{"compound": "CsCl-type ruthenium aluminide", "system": "under 4 GPa", "method": "LDA", "density of states N(E) averaged over approximately EF ± 0.2 eV [states/eV per atom]": 0.749, "average vF [10⁵ m/s]": 5.832}